First-principles data

Formula & Symmetry & System & Theory & Total net spin on chlorine atoms [electrons] & Total net spin on niobium atoms [electrons] & Total net spin on oxygen atoms [electrons] & Total net spin on zirconium atoms [electrons] \\
\hline
monoclinic ZrO2 & P21/c & Cl on O's site next to Nb on Zr's site, charge -1, spin 1/2, on the O site with 3 Zr at a mean 2.09 Å, about C1 symmetry & r2SCAN on HSE06 geometries & 0.03 & 0.82 & 0.18 & -0.03 \\